Calculations on the (100) surface of BeAg2SnTe4 [I-42m] (6.1 Å film) with PBEsol yield a γ_surf of 0.45 J m⁻².
With SOGGA, we obtain for the (11-20) surface of Hf3TiAs4 [P3m1] (5.6 Å film) a near-Fermi-level density of states (DOS, window half-width ≈ 0.2 eV) of 0.489 states/eV per atom.
Calculations on the (010) surface of HfTiGe4 [Amm2] (5.6 Å film) with r2SCAN (remark: doubtful: it includes the strain energy of another functional's geometry) yield a γ_surf of 1.75 J m⁻².
With LDA, we obtain for Al3NiCo4 [Cmmm, no. 65] a theoretical VBM–CBM gap of 0.00 eV.